First-principles data

- a-Ga-Zn-O (cation ratio Ga:Zn = 5:1), O atom (bonded to 3 Ga and 1 Zn; 1.98 Å from the defect) at an O vacancy holding one H (charge +1; as H on metal; the missing O was bonded to 3 Ga; nearest metals Ga at 1.8 Å, Ga at 2.0 Å, Ga at 2.0 Å, Zn at 3.2 Å and Ga at 3.4 Å): DFT (r2SCAN) (remark: not checked against measurements; a learned potential made the glass; includes a lasting rearrangement of the glass; without the cell's charged background, about 0.2 eV higher per unit of positive charge; with the core hole its sign may differ) initial-state oxygen 1s core-electron binding energy minus its mean value in the film without defects 0.44 eV, O 1s binding energy shift in the initial-state approximation, relative to the same atom without the defect 0.53 eV
- amorphous phase of In-Ga-Zn-O with 5:1:6 cation stoichiometry, O atom (bonded to 3 In; to 4 In without the defect; 2.70 Å from the defect) at an O vacancy (charge +2; the missing O was bonded to 4 In; nearest metals In at 1.8 Å, In at 2.2 Å, In at 2.2 Å, In at 2.8 Å and In at 3.6 Å): DFT (r2SCAN) (remark: not checked against measurements; a learned potential made the glass; includes a lasting rearrangement of the glass; without the cell's charged background, about 0.2 eV higher per unit of positive charge; with the core hole its sign may differ) initial-state oxygen 1s core-electron binding energy minus its mean value in the film without defects 0.17 eV, O 1s binding energy shift in the initial-state approximation, relative to the same atom without the defect 0.09 eV
- amorphous InGaZnO4 of low density (5.24 g/cm³), O atom (bonded to 2 Ga and 2 Zn; to 2 Ga and 1 Zn without the defect; 2.75 Å from the defect) at an O vacancy holding two H (charge +2; as one H on metal and a hydroxyl; the missing O was bonded to 2 In and 2 Zn; nearest metals In at 2.0 Å, In at 2.2 Å, Zn at 2.2 Å, Zn at 2.3 Å and Ga at 3.4 Å): DFT (r2SCAN) (remark: not checked against measurements; a learned potential made the glass; without the cell's charged background, about 0.2 eV higher per unit of positive charge; with the core hole its sign may differ) initial-state oxygen 1s core-electron binding energy minus its mean value in the film without defects 0.82 eV, O 1s binding energy shift in the initial-state approximation, relative to the same atom without the defect 0.71 eV
- amorphous phase of In-Ga-Zn-O with 1:1:2 cation stoichiometry, O atom (bonded to 1 In and 2 Ga; 3.59 Å from the defect) at interstitial H (charge -1; as H on metal; nearest metals Zn at 1.7 Å, Ga at 1.7 Å, Zn at 2.9 Å, Zn at 3.0 Å and In at 3.3 Å): DFT (r2SCAN) (remark: not checked against measurements; a learned potential made the glass; usually not the lowest form at this charge; includes a lasting rearrangement of the glass; without the cell's charged background, about 0.2 eV higher per unit of positive charge; with the core hole its sign may differ) initial-state oxygen 1s core-electron binding energy minus its mean value in the film without defects -0.73 eV, O 1s binding energy shift in the initial-state approximation, relative to the same atom without the defect -0.36 eV
- a-In-Ga-O (cation ratio In:Ga = 3:1), O atom (bonded to 2 In and 1 Ga; 2.73 Å from the defect) at an O vacancy holding one H (charge -1; as H on metal; the missing O was bonded to 2 In and 2 Ga; nearest metals Ga at 2.0 Å, In at 2.2 Å, In at 2.4 Å, Ga at 2.5 Å and Ga at 3.3 Å): DFT (r2SCAN) (remark: not checked against measurements; a learned potential made the glass; it may ionize in a larger cell; metals trap two of the electrons, and in HSE06 such forms are almost never as stable as charge +1; includes a lasting rearrangement of the glass; without the cell's charged background, about 0.2 eV higher per unit of positive charge; with the core hole its sign may differ) initial-state oxygen 1s core-electron binding energy minus its mean value in the film without defects -0.30 eV, O 1s binding energy shift in the initial-state approximation, relative to the same atom without the defect 0.27 eV
- amorphous In2O3, O atom (bonded to 4 In; 3.17 Å from the defect) at an O vacancy holding two H (charge +2; as one H on metal and a hydroxyl; the missing O was bonded to 4 In; nearest metals In at 2.0 Å, In at 2.1 Å, In at 2.7 Å, In at 2.8 Å and In at 3.8 Å): DFT (r2SCAN) (remark: not checked against measurements; a learned potential made the glass; without the cell's charged background, about 0.2 eV higher per unit of positive charge; with the core hole its sign may differ) initial-state oxygen 1s core-electron binding energy minus its mean value in the film without defects 0.17 eV, O 1s binding energy shift in the initial-state approximation, relative to the same atom without the defect 0.04 eV
- amorphous phase of In-Ga-Zn-O with 1:4:1 cation stoichiometry, O atom (bonded to 2 In and 1 Ga; 3.01 Å from the defect) at an O vacancy (charge 0; the missing O was bonded to 1 In and 2 Ga; nearest metals Ga at 1.6 Å, Ga at 1.7 Å, In at 2.0 Å, Ga at 3.0 Å and Ga at 3.3 Å): DFT (r2SCAN) (remark: not checked against measurements; a learned potential made the glass; with the core hole its sign may differ) initial-state oxygen 1s core-electron binding energy minus its mean value in the film without defects -0.62 eV, O 1s binding energy shift in the initial-state approximation, relative to the same atom without the defect 0.04 eV
- amorphous phase of In-Ga-Zn-O with 3:1:2 cation stoichiometry, O atom (bonded to 1 In, 1 Ga and 2 Zn; 3.92 Å from the defect) at interstitial H (charge -1; as a hydroxyl; nearest metals Ga at 2.5 Å, In at 2.8 Å, Zn at 2.8 Å, Zn at 3.2 Å and Ga at 3.3 Å): DFT (r2SCAN) (remark: not checked against measurements; a learned potential made the glass; it may ionize in a larger cell; metals trap two of the electrons, and in HSE06 such forms are almost never as stable as charge +1; without the cell's charged background, about 0.2 eV higher per unit of positive charge; with the core hole its sign may differ) initial-state oxygen 1s core-electron binding energy minus its mean value in the film without defects 0.95 eV, O 1s binding energy shift in the initial-state approximation, relative to the same atom without the defect -0.01 eV